Calculated properties

Within r²SCAN+rVV10 with HSE06 band edges, F replacing Te in chalcopyrite CuAlTe$_2$ is found to have a transition level (1+/1−) above E$_v$ of 1.10 eV, a transition level (1+/1−) below E$_c$ of 1.16 eV, a double acceptor level (1−/2−) above E$_v$ of 1.91 eV, a double acceptor level (1−/2−) below E$_c$ of 0.35 eV, a triple acceptor level (2−/3−) above E$_v$ of 2.12 eV and a triple acceptor level (2−/3−) below E$_c$ of 0.15 eV.